First-principles data

Calculations on Sb2WO6 (space group Aea2) with AM05 yield a hole effective mass (harmonic mean over directions) of 1.905 mₑ. With GGA-PBEsol, we obtain for chalcopyrite silver indium sulfide (+3% biaxial strain parallel to (110), zero out-of-plane strain) (remark: doubtful: the gap is so narrow that the bands may be inverted) a hole effective mass (harmonic mean over directions) of 0.147 mₑ. With GGA-PBEsol, we obtain for CaZn₃O₄ (calcium zinc oxide) (space group Amm2) (+2% biaxial strain parallel to (010), zero out-of-plane strain) a hole effective mass (harmonic mean over directions) of 0.678 mₑ, a total energy per atom referenced to zero strain of 8.433 meV/atom and a mean in-plane stress σ∥ (positive = tensile) of 5.051 GPa. Calculations on PbMgS₂ (lead magnesium sulfide) (space group R3̄m) with LDA yield a hole effective mass (harmonic mean over directions) of 0.304 mₑ. Calculations on TiGeSi₂O₈ (space group P3m1) (under 15 GPa pressure) with GGA-PBEsol (remark: doubtful) yield a hole effective mass (harmonic mean over directions) of 1.755 mₑ. Calculations on Ga4AlP5 (space group R3m) (+6.75% shear strain between [11-20] and [1-100]) with vdW-DF-C09 yield a hole effective mass (harmonic mean over directions) of 0.223 mₑ, a total energy per atom referenced to zero strain of 15.64 meV/atom and a τ_shear of 3.577 GPa. Calculations on Y₂CaSe₄ (yttrium calcium selenide) (space group Fd3̄m) with GGA-PBEsol yield a hole effective mass (harmonic mean over directions) of 0.657 mₑ, a polycrystalline shear modulus in the Voigt-Reuss-Hill approximation of 9.26 GPa, a Young's modulus (Voigt–Reuss–Hill average) of 26.21 GPa, a stiffness matrix element C11 of 55.89 GPa and a stiffness matrix element C12 of 49.39 GPa. Calculations on InAl₃O₆ (indium aluminum oxide) (space group Cm) with GGA-PBEsol (remark: doubtful) yield a hole effective mass (harmonic mean over directions) of 2.198 mₑ. Calculations on Ga₃ScO₆ (gallium scandium oxide) (space group R3) (fixed Ga₃AlO₆ cell) with PW91 yield a hole effective mass (harmonic mean over directions) of 2.116 mₑ. Calculations on KLaHf₂O₆ (potassium lanthanum hafnium oxide) (space group Amm2) (under 2 GPa pressure) with GGA-PBEsol yield a hole effective mass (harmonic mean over directions) of 1.305 mₑ. Calculations on cubic perovskite barium titanate (-0.75% biaxial strain parallel to (001)) with optB88-vdW yield a hole effective mass (harmonic mean over directions) of 1.128 mₑ, a total energy per atom referenced to zero strain of 1.510 meV/atom and a mean in-plane stress σ∥ (positive = tensile) of -2.515 GPa. With GGA-PBE, we obtain for Cd₃S₂Se (space group P3m1) (-1.5% biaxial strain parallel to (0001)) a hole effective mass (harmonic mean over directions) of 0.308 mₑ, a total energy per atom referenced to zero strain of 3.552 meV/atom and a mean in-plane stress σ∥ (positive = tensile) of -1.320 GPa. With TASK, we obtain for NaMnBi (space group P4/nmm) a hole effective mass (harmonic mean over directions) of 0.319 mₑ and a maximum local spin moment of 4.334 Bohr magnetons. Experiment gives NaMnBi (P4/nmm) an ordered moment of 4.58 μB (PbFCl type, for Mn, extrapolated to 0 K). Calculations on MgCoO₂ (magnesium cobalt oxide) (space group P3m1) with GGA-PBE (remark: not the ground state; doubtful: the gap is so narrow that the bands may be inverted) yield a hole effective mass (harmonic mean over directions) of 0.954 mₑ. Calculations on orthorhombic magnesium germanium nitride with GGA-PBEsol yield a hole effective mass (harmonic mean over directions) of 0.552 mₑ. Calculations on Sn₃GeSi₂N₈ (space group Imm2) (-0.8% biaxial strain parallel to (010)) with GGA-PBEsol yield a hole effective mass (harmonic mean over directions) of 0.815 mₑ, a total energy per atom referenced to zero strain of 2.316 meV/atom and a mean in-plane stress σ∥ (positive = tensile) of -3.949 GPa. Calculations on Pb₂ZrTiO₆ (PZT 50/50) (space group Pmm2) with PW91 (remark: doubtful) yield a hole effective mass (harmonic mean over directions) of 0.567 mₑ. Calculations on AgMg₂GaSe₄ (silver magnesium gallium selenide) (space group Pmn2₁) (+1.2% biaxial strain parallel to (010)) with r²SCAN yield a hole effective mass (harmonic mean over directions) of 0.596 mₑ, a total energy per atom referenced to zero strain of 1.764 meV/atom and a mean in-plane stress σ∥ (positive = tensile) of 0.947 GPa. Calculations on HfZr₃S₈ (hafnium zirconium sulfide) (space group P4̄m2) with GGA-PBE yield a hole effective mass (harmonic mean over directions) of 0.392 mₑ. Calculations on Mg₄GeSiO₈ (space group P3m1) (+0.8% uniaxial strain parallel to [0001]) with WC yield a hole effective mass (harmonic mean over directions) of 3.839 mₑ. With GGA-PBE, we obtain for Sn2HfGeN4 (space group Cm) a hole effective mass (harmonic mean over directions) of 0.589 mₑ. Calculations on Zr₃TiSe₈ (zirconium titanium selenide) (space group Pmm2) with GGA-PBEsol (remark: doubtful: the gap is so narrow that the bands may be inverted) yield a hole effective mass (harmonic mean over directions) of 0.240 mₑ. Calculations on MgCl₂ (magnesium chloride) (space group P4₂/mnm) with PW91 yield a hole effective mass (harmonic mean over directions) of 1.587 mₑ. Calculations on MgZnO₂ (magnesium zinc oxide) (space group P3m1) (+1.5% biaxial strain parallel to (0001)) with GGA-PBE yield a hole effective mass (harmonic mean over directions) of 0.880 mₑ, a total energy per atom referenced to zero strain of 4.002 meV/atom and a mean in-plane stress σ∥ (positive = tensile) of 3.511 GPa.